Simulation summary

gas-phase dissociative ionization e⁻ + Ga(allyl)2 → Ga(allyl) + allyl⁺ + 2 e⁻; ωB97M-V//ωB97X-D3(BJ) (remark: not checked against measurements); thermochemical onset at 0 K: 8.56 eV
gas-phase dissociative ionization e⁻ + Ta(vinyl)Cl4 → TaCl4⁺ + C2H3 + 2 e⁻; B2GP-PLYP-D3(BJ)//ωB97X-D3(BJ) (remark: not checked against measurements); thermochemical onset at 0 K: 9.90 eV
gas-phase dissociative ionization e⁻ + SiF(NMe2)3 → Si(NMe2)3 + F⁺ + 2 e⁻; PBE0-D3(BJ)//ωB97X-D3(BJ) (remark: not checked against measurements); thermochemical onset at 0 K: 24.17 eV
gas-phase negative ion formation via e⁻ + MoBr(CO)3 → Mo(CO)3 + Br⁻; ωB97M-V//ωB97X-D3(BJ) (remark: not checked against measurements); thermochemical onset at 0 K: -0.11 eV
the gas-phase dissociative electron attachment e⁻ + GeMe(OH)2 → Ge(OH)2⁻ + CH3; PBE0-D3(BJ)//ωB97X-D3(BJ) (remark: not checked against measurements); thermochemical onset at 0 K: 0.92 eV
gas-phase dissociative electron attachment e⁻ + ZrCl4(NCMe) → ZrCl4⁻ + MeCN, NCMe: acetonitrile; B2GP-PLYP-D3(BJ)//ωB97X-D3(BJ) (remark: not checked against measurements); thermochemical onset at 0 K: -0.75 eV
gas-phase ion-pair formation e⁻ + SnMeCl2 → SnCl2⁻ + CH3⁺ + e⁻; ωB97M-V//ωB97X-D3(BJ) (remark: not checked against measurements); thermochemical onset at 0 K: 9.11 eV
the gas-phase dissociative ionization e⁻ + AsOCl2 → AsCl2 + O⁺ + 2 e⁻; PBE0-D3(BJ)//ωB97X-D3(BJ) (remark: not checked against measurements); thermochemical onset at 0 K: 17.07 eV
reaction ReBr(g) + e⁻ → Re⁺(g) + Br⁻(g) + e⁻; B2GP-PLYP-D3(BJ)//ωB97X-D3(BJ) (remark: not checked against measurements; a ground state's spin is unsure); thermochemical onset at 0 K: 7.12 eV
the gas-phase dissociative electron attachment e⁻ + SnF2Br → SnF2⁻ + Br; r2SCAN-D4//ωB97X-D3(BJ) (remark: not checked against measurements); thermochemical onset at 0 K: 0.16 eV
gas-phase EI fragmentation YOF + e⁻ → [YF]⁺ + O + 2e⁻; ωB97M-V//ωB97X-D3(BJ) (remark: not checked against measurements); thermochemical onset at 0 K: 12.71 eV
the gas-phase dissociative electron attachment e⁻ + CClBr3 → CClBr2⁻ + Br; CCSD(T)//ωB97X-D3(BJ) (remark: not checked against measurements); thermochemical onset at 0 K: -0.03 eV